First-principles data

| crystal | theory | energy change from the start [eV] |
|---|---|---|
| Si: silicon with 2 O and 1 H added, in charge state −1, structure 291cc4 | PBEsol | -0.88 |